Calculated properties

cubic Y2O3 [Ia-3], F on O's site next to a vacancy of O, charge 0, spin 1/2, about C1 symmetry, nucleus: Y with 5 O at 2.27 to 2.32 Å, 4.05 Å from the atom with the most spin; HSE (remark: hardly checked against measurements for such a metal; the orbital term is left out, and may be large; the isotropic part lacks core polarization); yttrium-89 principal hyperfine coupling closest to zero -38.5 MHz; intermediate-magnitude principal value of the ⁸⁹Y hyperfine tensor -40.2 MHz; ⁸⁹Y principal hyperfine coupling constant (largest in magnitude) -46.6 MHz